Calculated properties

## Pd2BiSb (space group P-6m2), (10-10) surface
r2SCAN+rVV10 results
surface energy: 0.9 J/m2

## Ga3AsTeSe2 (space group Cm), (010) surface
r2SCAN+rVV10 results
surface energy: 0.8 J/m2

## CaCN2 (space group R-3m)
HSE06 results
calculated least direct gap: 5.68 eV

## Ti3IrN (titanium iridium nitride) (space group Imma, #74), (101) surface plane
PBEsol results
surface energy: 2.5 J/m2